compound; symmetry; system; experimental value; method; result
HfTeSe4; P2/m; -; -; r2SCAN+D4; "ρ_calc 6.33 g/cc; energy above the convex hull of competing phases 29 meV per atom"
VIr2Al8; C2/m; -; -; r²SCAN; "ρ_calc 6.86 g/cc; E_coh per atom 4.84 eV atom⁻¹; D(EF) 0.238 per eV per atom"
wolframite-type nickel molybdate; -; -; -; r²SCAN; "ρ_calc 5.77 g/cc; energy above the convex hull of competing phases -69 meV per atom; E_coh per atom 5.45 eV atom⁻¹"
Ag2CdGeS4; Pmn21; -; density = 4.8334 g/cm³ (orthorhombic, Pmn2_1, X-ray density); r2SCAN+rVV10; "ρ_calc 4.85 g/cc; energy above the convex hull of competing phases -9 meV per atom; E_coh per atom 3.42 eV atom⁻¹"
LaNi2AsN; Cmcm; -; -; r²SCAN; "ρ_calc 7.87 g/cc; energy above the convex hull of competing phases -15 meV per atom; E_coh per atom 5.01 eV atom⁻¹; D(EF) 0.70 per eV per atom"
Nd3Co13B2; P6/mmm; -; -; r²SCAN; "ρ_calc 8.48 g/cc; energy above the convex hull of competing phases 66 meV per atom; D(EF) 0.89 per eV per atom"
Ta9Nb18SiB36; Imm2; non-spin-polarized; -; r²SCAN; "ρ_calc 9.17 g/cc; E_coh per atom 7.18 eV atom⁻¹; D(EF) 0.299 per eV per atom"
Ta2WB2; P4/mbm; -; -; r²SCAN; "ρ_calc 15.49 g/cc; energy above the convex hull of competing phases -24 meV per atom; E_coh per atom 7.98 eV atom⁻¹; D(EF) 0.19 per eV per atom"
Pr3Ni13B2; P6/mmm; -; -; r²SCAN; "ρ_calc 8.48 g/cc; energy above the convex hull of competing phases 3 meV per atom; D(EF) 0.52 per eV per atom"
NdHf4N6; Cmcm; -; -; r²SCAN; "ρ_calc 11.17 g/cc; energy above the convex hull of competing phases -73 meV per atom; D(EF) 0.09 per eV per atom"
AlB2-type scandium diboride; -; non-spin-polarized; ScB2 (AlB2 type, P6/mmm): density = 3.67 g/cm³ (298 K); r²SCAN; "ρ_calc 3.67 g/cc; E_coh per atom 6.36 eV atom⁻¹; D(EF) 0.283 per eV per atom"
KAg2TaSe4; Ama2; -; -; r2SCAN+rVV10; "ρ_calc 5.35 g/cc; energy above the convex hull of competing phases 17 meV per atom; E_coh per atom 4.01 eV atom⁻¹"
La5Si3; P63/mcm; -; La5Si3 (I4/mcm): density = 5.828 g/cm³ (X-ray); DFT-LDA; "ρ_calc 5.85 g/cc; energy above the convex hull of competing phases 99 meV per atom; D(EF) 1.67 per eV per atom"
marinite Li2Fe(SO4)2; -; -; -; r2SCAN+U; "ρ_calc 2.83 g/cc; energy above the convex hull of competing phases 2 meV per atom"
SrPdIn; Pnma; -; -; GGA-PBEsol; "ρ_calc 7.10 g/cc; energy above the convex hull of competing phases -17 meV per atom; D(EF) 0.51 per eV per atom"
Zn2OTe; I-42d; -; -; r²SCAN; "ρ_calc 6.16 g/cc; energy above the convex hull of competing phases 190 meV per atom; E_coh per atom 2.93 eV atom⁻¹"